Simulation summary

DFT-r2SCAN gives Sr2MnO3 (space group C2/m) a theoretical density of 5.237 g/cm^3, an average nearest-neighbor distance ⟨dNN⟩ of 2.137 angstrom and a mean Mn–neighbor distance (4 nearest neighbors) of 1.948 angstrom.

RPA@r2SCAN predicts that LaAu2Si2 (space group I4/mmm) has a formation enthalpy of -0.6 eV/atom.